## amorphous SiO2 with 4.1 OH per nm², reaction O-H* + RuCp2 → O-Ru(C5H5)* + CpH (RuCp2 = bis(cyclopentadienyl)ruthenium), 1.45 nm² cell
ωB97M-V//r2SCAN+rVV10 results
remark: not checked against measurements; includes a surface proton's move; one patch of a glass that a learned potential made; the reference surface relaxed to a lower form; the slab has a lower form
final-state energy with products adsorbed, relative to reactants at infinite separation: 0.68 eV
energy of the separated products relative to the separated reactants: 1.60 eV
ΔE_des (gaseous product): 0.92 eV